When TiO₂ (rutile) (pseudomorphic (101) layer on IrO₂, P21/c symmetry) is calculated with r²SCAN+rVV10 (remark: not checked against measurements), the mean bond distance around Ti is 1.949 Å, the minimum Ti bond distance d_min is 1.942 Å, the ECoN(Ti) is 6, the greatest distance of any Ti atom from its ideal site is 0.00 Å and the greatest distance of any O atom from its ideal site is 0.06 Å.
We ran ωB97M-V//ωB97X-D3(BJ) on SiF(OSiH₃)⁻(g) → SiF⁻(g) + SiH₃O(g) (remark: not checked against measurements) and found that its dissociation energy at 0 K is 5.12 eV.
We ran transition-state theory on r²SCAN+rVV10 on the reaction [C2H5S]* + Ru(EtCp)2 → EtCp* + [C2H5S]Ru(EtCp) (Ru(EtCp)2 = bis(ethylcyclopentadienyl)ruthenium) at a full inhibitor layer of diethyl sulfide (bound by Et2S → C2H5S* + C2H5*; 2.5 per nm²) on clean ruthenium (0001) surface (1.57 nm² periodic slab, gas held at 10 Pa) (remark: not checked against measurements; from a constrained structure, not a true saddle; with estimated vibrations) and found that its log10 of the attempt frequency for reaction from the adsorbed state in s⁻¹ at 250 °C is 12.8 and its base-10 logarithm of the unimolecular rate constant from the adsorbed state in s⁻¹ at 250 °C is -7.1.
We ran r²SCAN+rVV10 on Hf₀.₅Zr₀.₅O₂ in the tetragonal P42/nmc structure with Yb replacing 18.8% of the cations, charge-balanced by vacancies on 4.69% of the O sites (zero stress, one Hf₁₃Zr₁₃Yb₆O₆₁ special quasirandom structure (SQS)) (remark: nearer to cubic than to tetragonal) and found that its calculated density is 8.552 g cm⁻³ and its effective polar optical phonon frequency is 242 1/cm.
When the aqueous species AuCl(H₂O)₃²⁺ (singlet, square-planar structure) is calculated with ωB97M-V/SMD//B3LYP-D4 with no outer waters, the HOMO energy level (E_HOMO) is -11.778 eV, the E_LUMO (possibly a diffuse state) is -3.119 eV, the solvation energy ΔE_solv in implicit solvent is -1056.5 kJ/mol and the total dipole moment (COM origin) is 12.34 D.
When SiF₂ adsorbate on a fluorinated m-HfO₂(1̄11) slab, 18.3 F atoms/nm² (molecular adsorption, coverage 0.76 nm⁻²) is calculated with ωB97M-V//r²SCAN+rVV10 (remark: not checked against measurements; the surface is metastable, as it has a lower form; a bond of the surface opens), the E_slab+ads − E_slab − E_ads,free is -0.96 eV.
When Ir on Ga's site in InGaZnO4 (P2/m) (with its cations ordered, net spin 1 μB at charge +3 and 0 μB at charge +2) is calculated with r²SCAN + one-dimensional multiphonon theory with HSE06 coupling (remark: one charge would lose its carrier to a band; other routes probably dominate; such values missed their lab check badly, and real capture can be far faster), the electron capture cross section by direct multiphonon emission at 300 K for the defect in charge state +3 is 2.2e-24 cm².
When one sodium atom on a free-standing graphene sheet with a double-vacancy defect is calculated with RPBE on r²SCAN+rVV10 geometries (remark: not checked against measurements), the out-of-plane migration barrier through the layer from the landing site is 4.99 eV.